Calculated properties

At the r²SCAN level, ZrCu3F13 (space group Cm, No. 8) shows a largest local moment of 1.24 Bohr magnetons and a spontaneous magnetization of 0.31 T.
At the GGA-PBEsol level, CuBa2O3 (space group Immm, No. 71) (remark: the magnetic order is undecided) shows a largest local moment of 0.06 Bohr magnetons, a spontaneous magnetization of 0.01 T, a magnitude of the spin polarization at the Fermi level of 32 % and an energy by which FM order is favored over the best competing order of 1 meV per magnetic atom.
According to r²SCAN, In4LaBa (space group Pmma, No. 51) has a largest local moment of 0.23 Bohr magnetons, a spontaneous magnetization of 0.05 T, a magnitude of the spin polarization at the Fermi level of 16 % and an energy by which FM order is favored over the best competing order of 11 meV per magnetic atom.
According to r²SCAN+rVV10, TlMn2AsTe (space group Cmcm, No. 63) has a largest local moment of 3.98 Bohr magnetons, a spontaneous magnetization of 0.00 T and an energy by which FM order is favored over the best competing order of -408 meV per magnetic atom.
According to r²SCAN, RhK2Te2 (space group Immm, No. 71) (remark: the magnetic order is undecided) has a largest local moment of 0.66 Bohr magnetons, a spontaneous magnetization of 0.07 T, a magnitude of the spin polarization at the Fermi level of 90 % and an energy by which FM order is favored over the best competing order of 1 meV per magnetic atom.
At the r²SCAN+rVV10 level, VLiF3 (space group Pnc2, No. 30) shows a largest local moment of 2.16 Bohr magnetons, a spontaneous magnetization of 0.00 T and an energy by which FM order is favored over the best competing order of -98 meV per magnetic atom.
At the GGA-PBE level, CrMnKCl6 (space group Pc, No. 7) shows a largest local moment of 4.23 Bohr magnetons, a spontaneous magnetization of 0.42 T and an energy by which FM order is favored over the best competing order of 14 meV per magnetic atom.
At the r²SCAN level, CoCu3K2O6 (space group R-3m, No. 166) (remark: the magnetic order is undecided) shows a largest local moment of 0.43 Bohr magnetons, a spontaneous magnetization of 0.13 T, a magnitude of the spin polarization at the Fermi level of 99 % and an energy by which FM order is favored over the best competing order of 0.0 meV per magnetic atom.